Simulation summary

r²SCAN run on AlB2-type WB2 finished: width of the hyperbolic range of photon energy = 0.00 eV, chroma C* = 4, lightness L* = 91, redness a* = -3, yellowness b* = -3, least plasma energy over polarisations = 8.95 eV
HSE06+D3 run on ordered Sn0.5Ge0.5 [P6_3mc, No. 186] finished: calculated least direct gap = 0.18 eV, calculated band gap with spin-orbit coupling = 0.00 eV, density = 5.75 g/cm³, energy above competing phases = 46 meV/atom